* CsCl-type MgRh (110) surface, 13.1-Å-thick slab: GGA-PBE (remark: doubtful: it includes the strain energy of another functional's geometry) specific surface energy 1.5 J/m2
* θ-Al$_{2}$O$_{3}$: PBE+D4 (remark: doubtful: it includes the strain energy of another functional's geometry) enthalpy of formation -3.1 eV per atom [experiment: Al2O3 (α, R-3c): formation enthalpy -1669.8 kJ/mol (298 K)]
* HV$_{2}$ [I4$_{1}$/amd, tetragonal], point defect O$_{i}$[0], simulation box of 24 atoms: r²SCAN maximum host-atom displacement 0.315 Å
* SnMoS2Se2 [Cm], sheet, 1 layer: DFT-LDA (remark: doubtful: it includes the strain energy of another functional's geometry) enthalpy of formation -0.3 eV per atom
* ordered Sr$_{0.6}$Ca$_{0.4}$O (010) surface [C2/m, monoclinic], 3.5-Å-thick slab: DFT-LDA VBM depth below vacuum 3.7 eV
* O$_{8}$Sn$_{3}$Ti [C222, orthorhombic], point defect Sb$_{Sn}$ (site 2 of 2), with 11.1% antimony: r²SCAN+D3(BJ)-ATM calculated max. energy gap near E$_{F}$ 3.055 eV, calculated occupied-unoccupied gap 0.000 eV
* ordered Hf$_{0.6}$Zr$_{0.4}$S$_{2}$ [C2/m, monoclinic], two-dimensional crystal, 2 layers thick: RPBE E$_{vac}$ − E$_{CBM}$ 5.3 eV
* alpha-cristobalite O$_{2}$Si (001) surface [P4$_{1}$2$_{1}$2, tetragonal], 7.1-Å-thick slab: DFT-LDA VBM depth below vacuum 8.4 eV [experiment: O2Si (amorphous): ionisation energy 9.4 eV]
* HgMn$_{2}$Sn [Pmmm, orthorhombic], point defect Al$_{Sn}$, site fraction 1/8: GGA-PBE unit cell dimension a 3.079 Å, lattice constant b 3.799 Å, lattice parameter c 6.062 Å, average distance from the dopant site to its 12 nearest neighbors 2.856 Å, relative change in volume per atom -1.703 %
* BNiPb$_{2}$Ti$_{5}$ [Amm2, orthorhombic]: GGA-PBE near-Fermi-level density of states (DOS, window half-width ≈ 0.4 eV) 1.058 states/eV per atom, DOS spin polarization near E$_{F}$ -5.96 %, largest on-site spin moment 0.376 μ_B
* Ta [Im-3m], Hf substituting for Ta, 3.12% Hf: r²SCAN near-Fermi-level density of states (DOS, window half-width ≈ 0.4 eV) 1.253 states/eV per atom
* CGe$_{4}$Sn (11$\bar{2}$0) surface [P3m1, trigonal], 7.7-Å-thick slab: PW91 work function 4.2 eV